DFT results

## MgBP3O10 (C2)
HSE06 results
total magnetic moment per atom: 0.00 μ_B/atom

## Tl3Be2Br11 (thallium beryllium bromide) (C2)
r²SCAN+rVV10 results
total magnetic moment per atom: 0.00 μ_B/atom

## MoCl3 (P63/mcm)
r²SCAN+U+rVV10 results
total magnetic moment per atom: 0.00 μ_B/atom

## Ag2BiTeI3 (Pm)
r²SCAN+rVV10 results
total magnetic moment per atom: 0.00 μ_B/atom

## FeSbO3 (Ima2)
r2SCAN results
total magnetic moment per atom: 0.00 μ_B/atom

## SrSiI (P-3m1)
optB86b-vdW results
total magnetic moment per atom: 0.00 μ_B/atom

## (H3O)BeAsO4 (P1)
r2SCAN results
total magnetic moment per atom: 0.00 μ_B/atom

## NpGeTe (I4/mmm)
r²SCAN+rVV10 results
total magnetic moment per atom: 0.00 μ_B/atom

## Ho6OsAu2 intermetallic (P-62m)
r2SCAN results
remark: 4f moments left out
total magnetic moment per atom: 0.00 μ_B/atom

## CuCoO(AsO4) (C2/c)
r2SCAN results
total magnetic moment per atom: 0.00 μ_B/atom

## Eu3Pt3SiP2 (P-6m2)
r2SCAN results
remark: the magnetic order is undecided
total magnetic moment per atom: 0.00 μ_B/atom

## Zr5Rh2In4 intermetallic (Pbam)
r2SCAN results
total magnetic moment per atom: 0.00 μ_B/atom

## La2NiO4 (Cmce)
r²SCAN+U results
total magnetic moment per atom: 0.00 μ_B/atom

## BaCaZr2O6 (barium calcium zirconium oxide) (Cmcm)
r2SCAN results
total magnetic moment per atom: 0.00 μ_B/atom

## Mg2Si (magnesium silicide) (P6_3/mmc)
PBE results
total magnetic moment per atom: 0.00 μ_B/atom

## Cs2MnSnTe4 (cesium manganese tin telluride) (I-42m)
r2SCAN results
total magnetic moment per atom: 0.00 μ_B/atom

## α′-gallium sesquisulfide (Cc)
r²SCAN+D4 results
total magnetic moment per atom: 0.00 μ_B/atom

## CsAuO2 (cesium gold oxide) (C2/c)
r²SCANh results
total magnetic moment per atom: 0.00 μ_B/atom

## 3R-tungsten diselenide (R3m)
r²SCAN+rVV10 results
total magnetic moment per atom: 0.00 μ_B/atom

## MnVO3(PO4) (P1)
r²SCAN+U results
total magnetic moment per atom: 0.00 μ_B/atom

## NiZr4S8 (C2/m)
r2SCAN results
total magnetic moment per atom: 0.00 μ_B/atom

## Ni2GeO4 (Fd-3m)
r²SCAN+U results
total magnetic moment per atom: 0.00 μ_B/atom

## Ti2CP (P6_3/mmc)
PBE results
total magnetic moment per atom: 0.00 μ_B/atom

## Fe3RhO6 (iron rhodium oxide) (R3)
r2SCAN results
total magnetic moment per atom: 0.50 μ_B/atom

## FeN (iron mononitride) (P6_3mc)
r2SCAN results
total magnetic moment per atom: 0.00 μ_B/atom

## LaAcMo2N6 (R3)
r²SCAN+D4 results
total magnetic moment per atom: 0.00 μ_B/atom

## Mg2MnWO6 (magnesium manganese tungsten oxide) (R3)
r²SCAN+U results
total magnetic moment per atom: 0.00 μ_B/atom

## Be6CN3 (R-3)
r2SCAN results
total magnetic moment per atom: 0.00 μ_B/atom

## Cs2MgBr4 (cesium magnesium bromide) (P2_1/c)
HSEsol results
total magnetic moment per atom: 0.00 μ_B/atom

## LiBe(BH4)H2 (Cc)
PBE results
total magnetic moment per atom: 0.00 μ_B/atom

## PbHfS3 (lead hafnium sulfide) (Pnma)
PBE results
total magnetic moment per atom: 0.00 μ_B/atom

## LiEuTe (lithium europium telluride) (Pnma)
PBE results
total magnetic moment per atom: 2.67 μ_B/atom